Calculated properties

crystal & space group & theory & remark & energy relative to the P6/mmm order with 20% unlike pairs [meV/atom] \\
\hline
NpAlGa & P63/mmc & HSE06 hybrid DFT & doubtful: it includes the strain energy of another functional's geometry & -8.031 \\